[r2SCAN] monoclinic HfO2, S_O-Sc_Hf, lowest-energy configuration for each charge state (remark: its two charges lie on unlike sites or axes; not checked against measurements): E(1+/3+) - E_VBM = 0.91 eV, ∂(ε(+3/+1) − E_VBM)/∂P = 4 meV/GPa, ∂(E_CBM − ε(+3/+1))/∂P = 2 meV/GPa
[r2SCAN] amorphous mixed oxide of indium, gallium and zinc in the atomic proportions 2:3:1, O atom (bonded to 2 In and 1 Ga; 2.58 Å from the defect) at an O vacancy holding two H (charge 0; as two H on metals; the missing O was bonded to 1 In, 2 Ga and 1 Zn; nearest metals Ga at 2.0 Å, Ga at 2.2 Å, In at 2.3 Å, Zn at 2.8 Å and Ga at 3.4 Å) (remark: not checked against measurements; a learned potential made the glass; with the core hole its sign may differ): O 1s binding energy shift without final-state effects, relative to the O average in the defect-free film = -0.22 eV, initial-state contribution to the O 1s binding energy shift, referenced to the same atom with no defect present = 0.24 eV
[HSE06] C vacancy with added H near the interface of nitrided SiO2 on the polar faces of 4H-SiC, 3.8 Å into 4H-SiC from interface 1, Si face (0001) of 4H-SiC against nitrided SiO2 (remark: one site in one model; not checked against measurements): binding energy (positive if bound) relative to interstitial H 4.9 Å into the 4H-SiC, Fermi level at the VBM of 4H-SiC = 0.85 eV, H trapping energy relative to the H interstitial 4.9 Å into 4H-SiC (positive = bound), E_F at the gap center of 4H-SiC = 2.47 eV
[r2SCAN] cubic Ge (Fd-3m), F interstitial at the Lomer dislocation, Burgers vector 1/2⟨110⟩, line along ⟨110⟩, glide plane (001), core structure: 5/7 ring, one defect per 16.1 Å of line (remark: this method missed its lab check in Si; the clean dislocation would itself be charged; the crystal between the cell's cores is strongly sheared): defect–dislocation binding energy for q = +1, positive for attraction = 1.11 eV
[PBEsol ΔSCF on r²SCAN+rVV10 geometries] Cl-terminated Si0.5Ge0.5(100)-(2×1) (one Cl per dimer atom), Xe atom (no bond to the surface) of reacted XeF2 (split into Xe (with no bond to the surface), F (on Ge and Si) and F (on Si)), coverage = 0.82/nm2 (remark: not checked against measurements; one random arrangement of the alloy; other products may be lower): Xe 3d5/2 XPS peak shift in binding energy, referenced to Xe with 2 bonded F neighbours in XeF2 vapour = -4.15 eV
[HSE06 ΔSCF on r²SCAN+rVV10 geometries] hydroxylated hexagonal La2O3(0001) (10.0 OH/nm²), Ti atom (in C4H13N2OTi; bonded to O and 2 N, and to 2 O of the surface) of the adsorbed product of the step O-Ti(NMe2)3* + H2O → O-Ti(NMe2)2(OH)* + HNMe2 (earlier: Ti(NMe2)4 binds at O-H and loses NMe2 as HNMe2), coverage = 0.83/nm2 (remark: not checked against measurements; one of several forms of this termination; the surface is metastable, as it has a lower form; the product may have lower forms; a little less sure, as it converged slowly; less sure for a transition metal in a compound): core-level Ti 2p3/2 binding-energy shift (relative to Ti bonded to 4 N in gaseous Ti(NMe2)4) = -0.61 eV
[transition-state theory with Eckart tunneling on ωB97M-V//ωB97X-D3(BJ)] the gas-phase silylation Sn(N(CH3)2)4 + SiH4 → Sn(N(CH3)2)3(SiH3) + HN(CH3)2 (remark: not checked against measurements): log10(k_∞/k_coll) at 100 °C = -19.4, log10(k_∞/k_coll) at 200 °C = -15.9, log10(k_∞/k_coll) at 300 °C = -13.6, log10(k_∞/k_coll) at 400 °C = -12.0
[transition-state theory on r²SCAN+rVV10] a-Si:H with 10 at.% H (H12Si108 model), reaction Si-H + HBr → Si-Br + H2 of one molecule with one Si-H bond, one 1.5-Å bond chosen because its product lies low, the Si under attack bonded to 1 H and 3 Si, the departing H to 1 Si (remark: not checked against measurements; a learned potential made the glass; some cells of the glass have a lower form; may be several orders of magnitude too high; no tunnelling or back reaction): log10(r/s⁻¹) for the per-bond rate r at 25 °C and an equilibrium gas pressure of 1 bar = -10.6
[DD-r²SCAN] cuprite Cu2O, S_i, in the lowest-energy configuration along its migration path (remark: a rival form or path lies close; depends on the cell's size; not checked against measurements): defect relaxation volume for q = 0 = 19.6 Å^3
[optB86b-vdW on r²SCAN geometries] trigonal Nb2N (P-31m), vacancy-mediated migration of Au, occupying the Nb lattice site, associated with a missing Nb atom (remark: the same calculation in r2SCAN missed its lab check): activation energy for diffusion with a frozen-in vacancy concentration = 2.84 eV
[LAK on r²SCAN geometries] non-crystalline In-Ga oxide of metal composition In:Ga = 1:5, 60 Ga atoms, defect-free, melt-quenched sample 3 (remark: such values missed their lab check; a learned potential made the glass): absolute gallium-71 quadrupolar coupling C_Q averaged over all gallium atoms = 17.1 MHz, ⟨abs(C_Q)⟩ of ⁷¹Ga over the 39 sites with 4 Ga–O bonds each = 17.0 MHz, ⟨abs(C_Q)⟩ of ⁷¹Ga over the 20 sites with 5 Ga–O bonds each = 17.3 MHz
[r²SCAN+rVV10] rearranged bare C54-TiSi2(001) carrying 23.0 adsorbed F per nm², 1.57 nm^2 surface supercell (remark: a rebuilt layer, which a real surface needn't reach; from a provisional projection; r2SCAN+rVV10's magnetism here may be an artefact): avg. ICOHP(Si–Si) of intact backbonds before modification (lifted surface Si bound to 3 added F) = -2.88 eV, mean ICOHP of the surviving back bonds to silicon after modification, for a lifted surface silicon atom bonded to 3 of the added fluorine atoms = -6.45 eV